Calculated properties

Task: estimate the DFT (r2SCAN) result for Zr segregant at the Ti-terminated Mo(110)/TiN(111) coincidence interface (solute coverage 1 atom per 0.98 nm², 14:13 coincidence cell, 0.8° rotation, TiN strained 0.2% and -2.7%) (remark: this method missed its lab check; an idealized interface, with no sites tried inside the TiN).
Answer: Rice-Wang change in work of separation per solute atom, solute on the TiN fracture surface (negative if embrittling) 0.53 eV and ΔW_sep (solute on the TiN fracture surface) 0.09 J/m2

Task: estimate the RPBE result for the O interstitial at the Si-terminated NiSi2(111)–N-terminated TiN(111) coincidence interphase boundary (solute coverage 1 atom per 0.88 nm², 7:12 coincidence cell, 10.9° rotation, TiN strained -2.8% and -2.8%) (remark: the same calculation in r2SCAN missed its lab check; an idealized interface, with no sites tried inside the TiN; the fracture surfaces are metastable; the conductor would break within itself first).
Answer: Rice-Wang change in work of separation per solute atom, solute on the TiN fracture surface (negative if embrittling) 1.65 eV

Q: What does DFT (r2SCAN) give for magnesium at the Σ9 (114)[1-10] symmetric tilt grain boundary in fcc copper (one segregated atom for every 1.08 nm² of boundary) (remark: only its sign was checked against measurements)?
A: The change in Griffith work of interfacial separation per solute atom (Rice-Wang, negative if embrittling), solute kept at the site where cleavage finds it is -0.12 eV and the Δ(2γ_int), solute left at its as-cleaved site is -0.02 J/m2.

Task: estimate the DFT (PBEsol) result for Br at the Σ5 (310)[001] symmetric tilt grain boundary in bcc Mo (one solute atom per 0.78 nm²) (remark: only its sign in r2SCAN was checked against measurements).
Answer: change in Griffith work of interfacial separation per solute atom (Rice-Wang, negative if embrittling), solute kept at the site where cleavage finds it -4.27 eV

Task: estimate the DFT (r2SCAN) result for copper at the coincidence-lattice interface between the (111) face of Rh and the (0001) face of Ti (solute coverage 1 atom per 1.00 nm², 16:13 coincidence cell, 13.9° rotation, Ti strained 1.6% and 1.6%) (remark: this method missed its lab check; an idealized interface, with no sites tried inside the Ti; a lower structure may exist; the conductor would break within itself first).
Answer: solute-induced change in the work of separation per solute atom in the Rice-Wang model, solute on the Rh side after fracture (negative = embrittling) -0.16 eV and ΔW_sep (solute on the Rh fracture surface) -0.03 J/m2

Task: estimate the DFT (PBEsol) result for Ir-substituting Mg at the [001] symmetric tilt Σ5 (310) grain boundary in CsCl-type IrAl (one segregated atom for every 0.85 nm² of boundary) (remark: not checked against measurements).
Answer: change in Griffith work of interfacial separation per solute atom (Rice-Wang, negative if embrittling), solute kept at the site where cleavage finds it -1.42 eV

Task: estimate the DFT (r2SCAN) result for Zn at the coincidence interface of Cu(111) with N-terminated wurtzite AlN(000-1) (one solute atom per 0.72 nm², matched at 13:9 surface cells, rotated by 13.9°, AlN strained by -2.2% and -2.2%) (remark: this method missed its lab check; an idealized interface, with no sites tried inside the AlN; the cell's two interfaces act on each other across the thin layer; the conductor would break within itself first; the fracture surfaces are metastable; includes a transfer of charge that parted faces wouldn't have).
Answer: Rice-Wang change in work of separation per solute atom, solute on the AlN fracture surface (negative if embrittling) -1.41 eV and ΔW_sep (solute on the AlN fracture surface) -0.31 J/m2

Q: What does DFT (r2SCAN) give for P substituting for Mo at the coincidence interface of tetragonal MoSi2(110) with TiN(001) (one solute atom per 1.06 nm², matched at 6:12 surface cells, rotated by 1.7°, TiN strained by 2.7% and -3.8%) (remark: this method missed its lab check; an idealized interface, with no sites tried inside the TiN)?
A: The Rice-Wang change in work of separation per solute atom, solute on the TiN fracture surface (negative if embrittling) is -0.36 eV and the ΔW_sep (solute on the TiN fracture surface) is -0.05 J/m2.

Task: estimate the DFT (r2SCAN) result for Co on a Ni site at the Σ9 (221)[1-10] symmetric tilt grain boundary of CsCl-structured NiAl (one segregated atom for every 0.74 nm² of boundary) (remark: not checked against measurements; the cut leaves faces that lie above the crystal's plain ones).
Answer: Δ(2γ_int) per solute atom in the Rice-Wang model, solute at its most stable site on either fracture surface (negative = embrittling) -0.27 eV, work of separation with solute minus that without, per area (solute at the most stable site of either fracture surface) -0.06 J/m2 and E_seg^FS (substitutional in bulk NiAl → lowest-energy site on either fracture surface, negative = bound) -0.09 eV

Task: estimate the RPBE result for interstitial boron at the commensurate interface between Ti(0001) and silicon-terminated CoSi2(111) (solute coverage 1 atom per 0.86 nm², 7:12 coincidence cell, 10.9° rotation, Ti strained -2.2% and -2.2%) (remark: the same calculation in r2SCAN missed its lab check; an idealized interface, with no sites tried inside the Ti; the partner has distorted; it's nearly two separate defects in one place; the fracture surfaces are metastable; the interface was relaxed in a higher electronic state; on the faces it's nearly two separate defects; the conductor would break within itself first).
Answer: Rice-Wang change in work of separation per solute atom, solute on the CoSi2 fracture surface (negative if embrittling) 1.09 eV

Task: estimate the RPBE result for selenium at the coincidence-lattice interface of copper (111) with the nitrogen-terminated (111) face of TiN (solute coverage 1 atom per 0.66 nm², 4:3 coincidence cell, 30° rotation, TiN strained -2.4% and -2.4%) (remark: the same calculation in r2SCAN missed its lab check; an idealized interface, with no sites tried inside the TiN).
Answer: solute-induced change in the work of separation per solute atom in the Rice-Wang model, solute on the Cu side after fracture (negative = embrittling) -2.11 eV

Task: estimate the RPBE result for Al substituting for Si at the coincidence interface of Si-terminated NiSi2(111) with Si-terminated 3C-SiC(111) (one solute atom per 1.13 nm², matched at 9:13 surface cells, rotated by 13.9°, SiC strained by 2.9% and 2.9%) (remark: the same calculation in r2SCAN missed its lab check; an idealized interface, with no sites tried inside the SiC; the conductor would break within itself first).
Answer: Rice-Wang change in work of separation per solute atom, solute on the NiSi2 fracture surface (negative if embrittling) -0.09 eV

Q: What does DFT (PBEsol) give for the Σ3 (111)[1-10] symmetric tilt CSL boundary in CsCl-type RhAl with Rh substituted by Sn (one segregated atom for every 0.61 nm² of boundary) (remark: not checked against measurements; the fracture surfaces are metastable)?
A: The change in Griffith work of interfacial separation per solute atom (Rice-Wang, negative if embrittling), solute kept at the site where cleavage finds it is -2.29 eV.

Q: What does RPBE give for P substituting for Co at the coincidence interface of Si-terminated CoSi2(111) with N-terminated wurtzite AlN(000-1) (one solute atom per 1.10 nm², matched at 9:13 surface cells, rotated by 13.9°, AlN strained by 0.7% and 0.7%) (remark: the same calculation in r2SCAN missed its lab check; an idealized interface, with no sites tried inside the AlN; the conductor would break within itself first)?
A: The Rice-Wang change in work of separation per solute atom, solute on the CoSi2 fracture surface (negative if embrittling) is -1.16 eV.

Task: estimate the RPBE result for Zn_Ni at the (011) twin boundary of MnP-type NiSi (one segregated atom for every 0.66 nm² of boundary) (remark: not checked against measurements).
Answer: Δ(2γ_int) per solute atom in the Rice-Wang model, solute at its most stable site on either fracture surface (negative = embrittling) -0.69 eV

Task: estimate the DFT (r2SCAN) result for Ru segregated at the Σ3 (111)[1-10] symmetric tilt grain boundary in fcc Ir (one segregated atom for every 0.77 nm² of boundary) (remark: only its sign was checked against measurements).
Answer: Δ(2γ_int) per solute atom in the Rice-Wang model, solute at its most stable site on either fracture surface (negative = embrittling) -0.07 eV and work of separation with solute minus that without, per area (solute at the most stable site of either fracture surface) -0.01 J/m2